## BaPd₂BiSb (space group P2₁/m)
r2SCAN+rVV10 results
lightness (L*): 70
colour parameter a*: 13
CIELAB b* (+ yellow, − blue): 17
CIELAB chroma C*: 21

## ZrPt5Ga (space group P4/mmm)
r²SCAN results
lightness (L*): 82
colour parameter a*: 0.00
CIELAB b* (+ yellow, − blue): -3
CIELAB chroma C*: 3